At the r2SCAN+U level, Sr4Mn3O10 in Cmce (at 300 K) shows a phonon frequency at 50% of cumulative κ_lat (grain size 100 nm) of 90 cm-1 and a phonon frequency at 90% of cumulative κ_lat (grain size 100 nm) of 454 cm-1.
At the r2SCAN + spin-orbit coupling level, electrons in calcium boride (CaB₆) in Pm-3m (remark: The undoped crystal's own electrons and holes change the coefficient by 10 μV/K or more up to 10²⁰ per cm³ at 300 K, up to 10²⁰ at 600 K and up to 10²⁰ at 900 K, and the second set's often at heavier doping and lower temperature too. Those values, of which some even have their sign reversed, hang on the overlap, and on giving electrons and holes the same relaxation time. r2SCAN can close a real gap. HSE06 gives these bands a gap of 0.37 eV) shows a maximum power factor divided by relaxation time at 300 K of 5.5 ×10¹⁰ W/(m K² s), a maximum power factor divided by relaxation time at 600 K of 16 ×10¹⁰ W/(m K² s) and a maximum power factor divided by relaxation time at 900 K of 30 ×10¹⁰ W/(m K² s).